formula & symmetry & case & functional & result \\
\hline
Si2GeSn & P3m1 & neutral Si vacancy (next to 1 Si and 3 Sn), 36-atom cell & GGA-PBEsol & average outward relaxation of the first-neighbor shell around the defect -0.393 angstrom; displacement d$_{max}$ of the most displaced host atom 0.443 angstrom \\
RuAl$_2$ (100) & I4/mmm & 12.5 Å thin film & HSE & work function φ 4.15 eV \\